Simulation summary

With r2SCAN+rVV10, we obtain for polar orthorhombic (Pca21) ZrO2 with Ti on 12.5% of the cation sites ((001) film at +2% biaxial strain, one quasi-random Zr28Ti4O64 cell, single domain, axis 1 the long one and 3 along the polarization as counted from fluorite) (remark: not checked against measurements; the polar phase is strongly distorted) a stiffness matrix element C11 of 153 GPa, a stiffness matrix element C22 of 324 GPa, a stiffness matrix element C33 of 332 GPa, a stiffness matrix element C23 of 95 GPa, a stiffness matrix element C13 of 32 GPa and a stiffness matrix element C12 of 29 GPa.
With DFT-r2SCAN, we obtain for Gd/Nb co-substituted Pca2₁ ZrO2 (Gd on 12.5% of cation sites, Nb on 12.5% of cation sites) (zero stress, single Zr24Gd4Nb4O64 SQS, single domain, axis 1 ∥ long axis, axis 3 ∥ P (fluorite reference)) (remark: not checked against measurements) a stiffness matrix element C11 of 243 GPa, a stiffness matrix element C22 of 340 GPa, a stiffness matrix element C33 of 332 GPa, a stiffness matrix element C23 of 102 GPa, a stiffness matrix element C13 of 59 GPa and a stiffness matrix element C12 of 84 GPa.
With DFT-r2SCAN, we obtain for In-substituted wurtzite AlN (16.7% cation-site substitution) ((0001) thin film under +2% biaxial strain, one quasirandom Al40In8N48 supercell, monodomain state) (remark: not checked against measurements) a stiffness matrix element C11 of 330 GPa, a stiffness matrix element C12 of 105 GPa, a stiffness matrix element C13 of 100 GPa, a stiffness matrix element C33 of 310 GPa and a stiffness matrix element C44 of 110 GPa.
With DFT-r2SCAN, we obtain for polar orthorhombic (Pca21) HfO2 with Y on 6.25% of the cation sites and compensating vacancies on 1.56% of the O sites ((111) film at +1% biaxial strain, one quasi-random Hf30Y2O63 cell, single domain, axis 1 the long one and 3 along the polarization as counted from fluorite) (remark: not checked against measurements) a stiffness matrix element C11 of 326 GPa, a stiffness matrix element C22 of 387 GPa, a stiffness matrix element C33 of 386 GPa, a stiffness matrix element C23 of 121 GPa, a stiffness matrix element C13 of 91 GPa and a stiffness matrix element C12 of 123 GPa.
With DFT-PBEsol, we obtain for Sc-substituted wurtzite GaN (16.7% cation-site substitution) ((0001) thin film under -2% biaxial strain, one quasirandom Ga40Sc8N48 supercell, monodomain state) (remark: not checked against measurements) a stiffness matrix element C11 of 324 GPa, a stiffness matrix element C12 of 154 GPa, a stiffness matrix element C13 of 119 GPa, a stiffness matrix element C33 of 339 GPa and a stiffness matrix element C44 of 72 GPa.
With DFT (LDA), we obtain for polar orthorhombic (Pca21) HfO2 with Al on 3.12% of the cation sites, Gd on 3.12% of the cation sites and compensating vacancies on 1.56% of the O sites (stress-free, one quasi-random Hf30AlGdO63 cell, single domain, axis 1 the long one and 3 along the polarization as counted from fluorite) (remark: not checked against measurements) a stiffness matrix element C11 of 382 GPa, a stiffness matrix element C22 of 399 GPa, a stiffness matrix element C33 of 392 GPa, a stiffness matrix element C23 of 135 GPa, a stiffness matrix element C13 of 122 GPa and a stiffness matrix element C12 of 155 GPa.
Calculations on polar orthorhombic HfO2 (space group 29) with cation-site Sc at 12.5% and compensating O vacancies on 3.12% of the O sublattice (Hf28Sc4O62 SQS (one configuration), (001) film, in-plane strain +2% biaxial, single domain, long axis labelled 1, polarization axis labelled 3 with its sense taken from the fluorite parent) with DFT-r2SCAN (remark: not checked against measurements) yield a stiffness matrix element C11 of 229 GPa, a stiffness matrix element C22 of 354 GPa, a stiffness matrix element C33 of 354 GPa, a stiffness matrix element C23 of 105 GPa, a stiffness matrix element C13 of 64 GPa and a stiffness matrix element C12 of 64 GPa.
Calculations on wurtzite Al0.83Sc0.17N with In on 2.08% of the cation sites (stress-free, one quasi-random Al39Sc8InN48 cell, single domain) with DFT (LDA) (remark: not checked against measurements) yield a stiffness matrix element C11 of 340 GPa, a stiffness matrix element C12 of 149 GPa, a stiffness matrix element C13 of 131 GPa, a stiffness matrix element C33 of 274 GPa and a stiffness matrix element C44 of 102 GPa.
With DFT-r2SCAN, we obtain for Mg/O co-substituted wurtzite GaN (2.08% of cation sites Mg, 2.08% of anion sites O) (zero external stress, random alloy modelled by one Ga47MgN47O SQS, no domain walls) (remark: not checked against measurements) a stiffness matrix element C11 of 355 GPa, a stiffness matrix element C12 of 131 GPa, a stiffness matrix element C13 of 95 GPa, a stiffness matrix element C33 of 390 GPa and a stiffness matrix element C44 of 96 GPa.
Calculations on polar orthorhombic ZrO2 (space group 29) with cation-site Sr at 6.25% and compensating O vacancies on 3.12% of the O sublattice (Zr30Sr2O62 SQS (one configuration), (111) film, in-plane strain -2% biaxial, single domain, long axis labelled 1, polarization axis labelled 3 with its sense taken from the fluorite parent) with DFT-PBEsol (remark: not checked against measurements) yield a stiffness matrix element C11 of 348 GPa, a stiffness matrix element C22 of 349 GPa, a stiffness matrix element C33 of 351 GPa, a stiffness matrix element C23 of 126 GPa, a stiffness matrix element C13 of 129 GPa and a stiffness matrix element C12 of 154 GPa.
Calculations on Sc-substituted wurtzite AlN (8.33% cation-site substitution) ((0001) thin film under -1% biaxial strain, one quasirandom Al44Sc4N48 supercell, monodomain state) with r2SCAN+rVV10 (remark: not checked against measurements) yield a stiffness matrix element C11 of 395 GPa, a stiffness matrix element C12 of 157 GPa, a stiffness matrix element C13 of 120 GPa, a stiffness matrix element C33 of 359 GPa and a stiffness matrix element C44 of 111 GPa.
Calculations on polar orthorhombic ZrO2 (space group 29) with cation-site Y at 6.25% and compensating O vacancies on 1.56% of the O sublattice (Zr30Y2O63 SQS (one configuration), (111) film, in-plane strain +1% biaxial, single domain, long axis labelled 1, polarization axis labelled 3 with its sense taken from the fluorite parent) with DFT-r2SCAN (remark: not checked against measurements) yield a stiffness matrix element C11 of 304 GPa, a stiffness matrix element C22 of 366 GPa, a stiffness matrix element C33 of 367 GPa, a stiffness matrix element C23 of 118 GPa, a stiffness matrix element C13 of 88 GPa and a stiffness matrix element C12 of 115 GPa.
Calculations on La-substituted wurtzite Al0.67Sc0.33N (16.7% cation-site substitution) ((0001) thin film under +3% biaxial strain, one quasirandom Al24Sc16La8N48 supercell, monodomain state) with DFT-PBEsol (remark: not checked against measurements) yield a stiffness matrix element C11 of 189 GPa, a stiffness matrix element C12 of 111 GPa, a stiffness matrix element C13 of 108 GPa, a stiffness matrix element C33 of 148 GPa and a stiffness matrix element C44 of 83 GPa.
With DFT (LDA), we obtain for polar orthorhombic (Pca21) ZrO2 with Ce on 6.25% of the cation sites (Zr30Ce2O64 SQS (one configuration), (001) film, in-plane strain +1% biaxial, single domain, long axis labelled 1, polarization axis labelled 3 with its sense taken from the fluorite parent) (remark: not checked against measurements) a stiffness matrix element C11 of 351 GPa, a stiffness matrix element C22 of 379 GPa, a stiffness matrix element C33 of 350 GPa, a stiffness matrix element C23 of 127 GPa, a stiffness matrix element C13 of 116 GPa and a stiffness matrix element C12 of 139 GPa.
Calculations on Y-substituted wurtzite GaN (16.7% cation-site substitution) (zero external stress, random alloy modelled by one Ga40Y8N48 SQS, no domain walls) with r2SCAN+rVV10 (remark: not checked against measurements) yield a stiffness matrix element C11 of 288 GPa, a stiffness matrix element C12 of 135 GPa, a stiffness matrix element C13 of 115 GPa, a stiffness matrix element C33 of 283 GPa and a stiffness matrix element C44 of 76 GPa.
Calculations on polar orthorhombic HfO2 (space group 29) with cation-site In at 6.25% and compensating O vacancies on 1.56% of the O sublattice (zero stress, single Hf30In2O63 SQS, single domain, axis 1 ∥ long axis, axis 3 ∥ P (fluorite reference)) with DFT (LDA) (remark: not checked against measurements) yield a stiffness matrix element C11 of 409 GPa, a stiffness matrix element C22 of 405 GPa, a stiffness matrix element C33 of 403 GPa, a stiffness matrix element C23 of 141 GPa, a stiffness matrix element C13 of 135 GPa and a stiffness matrix element C12 of 168 GPa.